Computed values

[PBEsol] ordered SiMo0.5W0.5O5 [P-1] (remark: doubtful: the cell and its end members may not have kept one structure): mixing enthalpy with respect to C2/c SiWO5 and C2/c SiMoO5 = 0.441 meV atom⁻¹
[AM05] Pb2CdS2Te [Cm]: calculated band gap E_g = 0.43 eV